Computed values

[HSE06 ΔSCF on r²SCAN geometries] Ga-Zn-O in the amorphous phase (Ga:Zn at. ratio 1:5), Zn atom (neighbours O at 1.94, 1.94, 2.06, 2.14 and 2.35 Å; nearest metal Zn at 2.95 Å; 2.51 Å from the defect) at interstitial H (charge +1; as a hydroxyl; nearest metals Zn at 2.4 Å, Zn at 2.4 Å, Zn at 2.5 Å, Zn at 2.6 Å and Zn at 2.8 Å) (remark: not checked against measurements; a learned potential made the glass; includes a lasting rearrangement of the glass; without the cell's charged background, about 0.2 eV higher per unit of positive charge): Zn 2p XPS binding energy shift vs. the mean over Zn atoms in the defect-free film = -0.50 eV
[LAK ΔSCF on r²SCAN geometries] amorphous mixed oxide of indium, gallium and zinc in the atomic proportions 2:1:2, nearest metal to an H on metal at an O vacancy holding one H (charge +1) (remark: not checked against measurements; a learned potential made the glass; without the cell's charged background, about 0.2 eV higher per unit of positive charge; some sites include a lasting rearrangement of the glass): ΔE_B(Zn 2p) relative to the Zn average in the defect-free film (mean of 8 sites where the atom is Zn) = 0.37 eV, min. ΔBE(Zn 2p) (8 Zn sites, vs. mean Zn BE of the defect-free film) = 0.02 eV, Zn 2p BE shift vs. the defect-free film's Zn mean (highest of 8 sites occupied by Zn) = 0.68 eV